| Compound | Space group | Case | Functional | E_surf [J/m2] |
|---|---|---|---|---|
| Fe4Ni3 | P-1 | (221) surface | r²SCAN+rVV10 | 2.61 |
| Pr2CdSi2 | P4/mbm | (201) surface | r²SCAN | 1.06 |